Computed values

amorphous In-Ga-Zn-O (In:Ga:Zn = 2:1:1), Ga atom (bonded to 5 O at 1.89 to 1.96 Å), sample 2, generated by quenching, no defect introduced by HSE06 on r2SCAN geometries (remark: such values missed their lab check; a learned potential made the glass) → quadrupole coupling C_Q of ⁷¹Ga 13.1 MHz
amorphous In-Ga-Zn-O (In:Ga:Zn = 1:4:1), Ga atom (bonded to 4 O at 1.85 to 1.95 Å), sample 2, generated by quenching, no defect introduced by r²SCAN (remark: such values missed their lab check; a learned potential made the glass) → quadrupole coupling C_Q of ⁷¹Ga 19.7 MHz, field-gradient asymmetry η 0.78
amorphous Ga-Zn oxide (Ga:Zn = 5:1), Ga atom (bonded to 4 O at 1.83 to 1.86 Å) (the higher in coupling of 2 such), defect-free, quenched sample 2 by HSE06 on r2SCAN geometries (remark: such values missed their lab check; a learned potential made the glass) → quadrupole coupling C_Q of ⁷¹Ga 27.6 MHz
a-GaZnO (Ga:Zn = 2:1), Ga atom (bonded to 5 O; 2.71 Å from the defect) at interstitial H (charge +1; as a hydroxyl; nearest metals Ga at 2.4 Å, Zn at 2.5 Å, Ga at 2.7 Å, Ga at 2.8 Å and Zn at 2.8 Å) by HSE06 on r2SCAN geometries (remark: such values missed their lab check; a learned potential made the glass) → quadrupole coupling C_Q of ⁷¹Ga -16.4 MHz
amorphous In-Ga-Zn-O (In:Ga:Zn = 3:1:1), Ga atom (bonded to 4 O; 3.22 Å from the defect) at an O vacancy holding one H (charge +1; as H on metal; the missing O was bonded to 2 In and 1 Zn; nearest metals In at 1.9 Å, In at 2.2 Å, Zn at 3.0 Å, Ga at 3.2 Å and In at 3.7 Å) by r²SCAN (remark: such values missed their lab check; a learned potential made the glass; includes a lasting rearrangement of the glass) → quadrupole coupling C_Q of ⁷¹Ga -18.4 MHz, field-gradient asymmetry η 0.27
amorphous InGaZnO4 of low density (5.53 g/cm³), Ga atom (bonded to 4 O at 1.82 to 1.86 Å), defect-free, quenched sample 2 by LAK on r2SCAN geometries (remark: such values missed their lab check; a learned potential made the glass; the sign means little, as η is near 1) → quadrupole coupling C_Q of ⁷¹Ga -12.6 MHz
amorphous In-Ga-Zn-O (In:Ga:Zn = 1:3:2), Ga atom (neighbours O at 1.81, 1.85 and 1.85 Å; H at 1.64 Å; nearest metal Ga at 3.06 Å; 1.64 Å from the defect) at an O vacancy holding two H (charge 0; as two H on metals; the missing O was bonded to 2 Ga and 1 Zn; nearest metals Ga at 1.7 Å, Zn at 2.0 Å, Ga at 2.0 Å, Ga at 3.1 Å and In at 3.4 Å) by LAK on r2SCAN geometries (remark: such values missed their lab check; a learned potential made the glass) → quadrupole coupling C_Q of ⁷¹Ga 8.7 MHz, field-gradient asymmetry η 0.24
glassy Ga₂O₃, Ga atom (bonded to 4 O; 2.84 Å from the defect) at an O vacancy holding two H (charge +2; as one H on metal and a hydroxyl; the missing O was bonded to 4 Ga; nearest metals Ga at 1.8 Å, Ga at 2.1 Å, Ga at 2.2 Å, Ga at 2.4 Å and Ga at 3.3 Å) by HSE06 on r2SCAN geometries (remark: such values missed their lab check; a learned potential made the glass) → quadrupole coupling C_Q of ⁷¹Ga -19.1 MHz